When 1T-TiSe2 (-1.2% uniaxial strain along [1-100]) is calculated with vdW-DF3-opt1, the density of states within about 0.2 eV of the Fermi energy is 0.330 states/eV per atom, the mean Fermi velocity ⟨vF⟩ is 4.012 10⁵ m/s, the strain energy per atom is 1.079 meV/atom and the uniaxial stress (tension positive) is -1.264 GPa.

When La2Ag2SiGa (space group No. 156) is calculated with DFT-LDA, the density of states within about 0.2 eV of the Fermi energy is 0.801 states/eV per atom.

We ran DFT (PBEsol) on V5Ni (space group No. 65) (at 1.5 GPa) and found that its density of states within about 0.2 eV of the Fermi energy is 1.201 states/eV per atom.

We ran r2SCAN meta-GGA on FeIr7 (space group Fm-3m) (at 10 GPa) (remark: not the ground state; doubtful) and found that its density of states within about 0.2 eV of the Fermi energy is 0.690 states/eV per atom.